Simulation summary

When H interstitial migration in palladium silicide (Pd2Si) in P-62m (at the highest-energy saddle point for 3D diffusion, H coordinated by 2 Pd and 1 Si) is calculated with r2SCAN meta-GGA, the QTAIM atomic charge q(H) is -0.24 e and the H Bader volume is 3.3 Å³.